Calculated properties

Within optB88-vdW//rev-vdW-DF2, the surface step NbF5* + SiH3* → NbF4* + SiH3F* on the silicon-terminated (10-12) face of NbSi2 (remark: this method puts whole depositions too far uphill) is found to have a reaction energy for separately adsorbed reactants and products of -0.53 eV.